The reaction Cl* + BuSH → SBu* + HCl (BuSH = butanethiol) on Cl-terminated Si(100)-(2×1), one Cl per surface dimer atom (1.18 nm² periodic slab model) was studied in r2SCAN+rVV10 (remark: this method missed its lab check on barriers; the saddle covers only part of the step), where its reaction barrier from the adsorbed state equals 0.73 eV and its ETS − E(separated reactants) equals 0.37 eV.